Calculated properties

Within DD-PBE0, oxygen interstitial defect in amorphous In-Ga-Zn oxide of metal composition In:Ga:Zn = 2:1:1 (at a site where it rests at charge 0 as a peroxide ion, with O bonded to In at 2.18 Å, Ga at 2.19 Å, In at 2.24 Å, and O bonded to In at 2.11 Å) (remark: a learned potential made the glass; not checked against measurements, and a related check on crystals missed; a single hole may be bound too weakly; one site in one model; a lower form of another sort isn't counted) is found to have an effective correlation energy U of -1.44 eV.

The Mn$_{\mathrm{Al}}$ defect in 2H-AlN (charge -1, spin 5/2, about C3v symmetry, nucleus: Al with 4 N at 1.89 Å, 4.99 Å from the atom with the most spin) was studied in PBEsol on HSE06 geometries (remark: the isotropic part lacks core polarization), where its isotropic ²⁷Al hyperfine coupling a equals 1.98 MHz and its axial ²⁷Al hyperfine coupling b (A∥ = a + 2b) equals 0.28 MHz.

The etch step (*Si)(*SiH)2SiBr + Br2(g) → (*Si)(*SiH)SiBr2 + *SiHBr (Br2 breaking the Si-Si chain bond) on (110)-oriented silicon in which every top surface atom carries one H atom (1.25 nm² cell) was studied in RPBE//r2SCAN+rVV10 (remark: not checked against measurements; a ligand bridges two atoms, which the equation doesn't show; other bonds change too), where its reaction energy (from the separated reactants to the product) equals 0.98 eV.

Within HSE, three-coordinate As bonded to three Ge atoms in place of a dangling-bond Ge near the GeO$_{2}$/Ge(001) boundary (1.4 Å into the Ge from interface 2) (remark: one site in one model) is found to have a net spin moment (charge state 0) of 0.00 μB, a length of the As atom's shortest bond, to Ge (charge state 0) of 2.494 Å and an intrinsic atomic orbital (IAO) charge of the As atom (charge state 0) of 0.01 e.

Within r²SCAN, Sn substituting for Al at the Σ3 (111)[1-10] symmetric tilt grain boundary in CsCl-type RhAl (substituting on the most open Al site, one solute atom per 0.61 nm²) (remark: not checked against measurements) is found to have a segregation energy from a substitutional site in bulk RhAl (negative if bound) of -0.78 eV.

Within LAK on r2SCAN geometries, a Ga atom (bonded to 4 O; 3.25 Å from the defect) at an O vacancy holding one H (charge +1; as H on metal; the missing O was bonded to 1 Ga and 3 Zn; nearest metals Zn at 1.7 Å, Zn at 2.3 Å, Zn at 2.5 Å, Zn at 2.6 Å and Ga at 3.3 Å) in amorphous ternary oxide containing gallium and zinc in a mole ratio of 1 to 2 (remark: such values missed their lab check; a learned potential made the glass; includes a lasting rearrangement of the glass) is found to have a quadrupole coupling C_Q of ⁷¹Ga of -21.9 MHz.

MgAl2O4 (Fd-3m) (spinel structure, in shear on (111) along [11-2], other stresses relaxed) was studied in r²SCAN, where its volume change (at 1.4% shear strain) equals 0.0 %, its volume change (at 3.5% shear strain) equals 0.0 %, its volume change (at 7% shear strain) equals -0.1 %, its volume change (at 10.5% shear strain) equals -0.3 %, its volume change (at 14% shear strain) equals -0.7 % and its volume change (at 17.5% shear strain) equals -1.1 %.

Within GGA-PBEsol, wurtzite GaN with 4.17% of the anions replaced by P (stress-free, Ga48P2N46 cell, uniform polarization reversal through the layered hexagonal structure) (remark: the same calculation in r2SCAN+rVV10 missed its lab check; real films switch at far lower fields) is found to have an intrinsic coercive field from the path's steepest slope (forward) of 37.7 MV/cm and an intrinsic coercive field from the path's steepest slope (backward) of 37.8 MV/cm.

Within r2SCAN with HSE06 band edges, the C$_{\mathrm{O}}$ defect in argutite (GeO$_{2}$) is found to have a highest stable charge of 6 e.

Within r2SCAN on HSE06 geometries, the Mo$_{\mathrm{Al}}$ defect in corundum (Al$_{2}$O$_{3}$) (charge +1, spin 1, about C1 symmetry, nucleus: Al with 6 O at 1.85 to 1.97 Å, 3.27 Å from the atom with the most spin) (remark: the isotropic part lacks core polarization) is found to have an isotropic ²⁷Al hyperfine coupling a of 7.31 MHz and an axial ²⁷Al hyperfine coupling b (A∥ = a + 2b) of 0.81 MHz.

Within rev-vdW-DF2, an ordered monolayer of the alkyne C8H6 (R-C≡CH → RCC* + ½ H2, R = phenyl) on clean Ag(111) (4.63 molecules per nm², 2 per cell) (remark: not checked against measurements) is found to have a reaction energy per molecule (from the uncoated surface and the gas, negative if favourable) of -0.46 eV, a reaction energy per area (from the uncoated surface and the gas, negative if favourable) of -2.1 eV/nm² and a work function of the uncoated surface of 4.78 eV.

Within DD-PBE0 on HSE06 geometries, the Y$_{\mathrm{Hf}}$-Al$_{\mathrm{Hf}}$ complex in monoclinic HfO$_{2}$ (P2$_{1}$/c) (charge -1, spin 1/2, about C1 symmetry, nucleus: Hf with 7 O at 2.02 to 2.31 Å, 2.14 Å from the atom with the most spin) (remark: this charge is never the stable one; the isotropic part lacks core polarization) is found to have an isotropic ¹⁷⁷Hf hyperfine coupling a of -22.6 MHz and an axial ¹⁷⁷Hf hyperfine coupling b (A∥ = a + 2b) of 0.88 MHz.

Within PBE0-D3(BJ) on r2SCAN+rVV10 geometries, the reaction Ga-O + H2 → Ga-H + H-O of one molecule with one Ga-O bond in Ga$_{2}$O$_{3}$ (amorphous) (at one 1.78 Å bond picked for a low transition state and for a low product, with the attacked Ga bonded to 4 O, and the leaving O to 2 Ga at an angle of 140° to the bond) (remark: a learned potential made the glass) is found to have a theoretical gap of the cell at Γ (before the molecule comes) of 4.38 eV and a theoretical gap of the cell at Γ (with the molecule beside it, before it reacts) of 4.50 eV.

gaseous La(C11H20NO2)3 (C11H20NO2 has SMILES COCCN=C(C)C=C([O-])C(C)(C)C) (from the crystal with space group P21/c, 4 formula units per primitive cell, hypothetical packing copied from the Gd analogue) was studied in rev-vdW-DF2, where its dipole moment equals 4.28 D, its mean La-O bond length equals 2.515 Å and its mean La-N bond length equals 2.741 Å.

Within r2SCAN+rVV10, the band of the C-H stretch of CH3 bonded to N (the lower in wavenumber of 2 such; one mode per cell) at the reacting site after the step Hf(NEtMe)4 → Hf(NEtMe)3* + NEtMe* on bare Ge(100), with buckled dimers (p(2×2)) (1.3 nm² cell) (remark: not checked against measurements; the product may have lower forms) is found to have an infrared intensity (per cell, field normal to the surface) of 2.4 km/mol.

the reaction AlCpCl2* → AlCl2* + (Cp)* on Al/Ru-terminated RuAl(110) was studied in RPBE//rev-vdW-DF2 (remark: this method puts whole depositions too far uphill; an adsorbate's ring lies on the surface, and has nearly left its metal), where its reaction energy (each species adsorbed separately) equals -0.11 eV.